At the r²SCAN+rVV10 level, Ba2UCd2As4 [C2/m] shows a net spin moment of 0.00 μB per atom.
At the r²SCAN+rVV10 level, NpSn2F8 [C2/m] shows a net spin moment of 0.27 μB per atom.
According to r²SCAN, TiV6Mo5 [Cmmm] has a net spin moment of 0.13 μB per atom.
At the r²SCAN+U level, Li3MnSbO6 [C2] shows a net spin moment of 0.00 μB per atom.